K$_{2}$ZrO$_{3}$ (potassium zirconate) (Pnma, orthorhombic) / r2SCAN / average on-site force constant of K: 43 N/m / average on-site force constant of Zr: 471 N/m / average on-site force constant of O: 168 N/m